DFT-LDA predicts that the Ta-Zr-W-Mo compound TaZrWMo in F-43m, cubic has a volume per atom of 16.7 Å³/atom.

PET-OMat-S (machine-learned potential) gives the Rh-Co compound Rh3Co2 in I4/mmm, tetragonal a volume per atom of 12.8 Å³/atom.

PET-OMat-S (machine-learned potential) gives SrWS4 in I41/a a volume per atom of 26.8 Å³/atom.

HSE06 hybrid DFT gives magnesium aluminum titanium oxide (MgAl2TiO6) in R3, rhombohedral (-3.6% axial strain in the [0001] direction) a volume per atom of 9.0 Å³/atom.

DFT (PBEsol) predicts that strontium iron copper oxide (Sr3FeCu2O6) in C2/m, monoclinic has a volume per atom of 13.0 Å³/atom.

r2SCAN+D3(BJ) predicts that LuBrI2 in P21/m, monoclinic has a volume per atom of 36.8 Å³/atom.

GFN1-xTB (tight binding) gives Ga4As3Sb in P3m1, trigonal a volume per atom of 25.3 Å³/atom.

HISS+SOC predicts that Cd2Zn3Se3Te2 in R3m (+0.5% biaxial strain in the (11-20) plane) has a volume per atom of 27.4 Å³/atom.

EAM (force field) gives the Mo-Ag-Cu compound Mo2Ag2Cu in I4mm, tetragonal (remark: doubtful: it relaxed to a cell whose proportions differ from the given one's by over 8%) a volume per atom of 16.4 Å³/atom.

DFT (PBEsol) predicts that Hf6NiSb2 in P-62m has a volume per atom of 20.0 Å³/atom.

TPSS gives Pb2MgSSe2 in P3m1, trigonal a volume per atom of 25.5 Å³/atom.

WC predicts that the W-Pt-Cu compound WPtCu in P4/nmm, tetragonal has a volume per atom of 14.1 Å³/atom.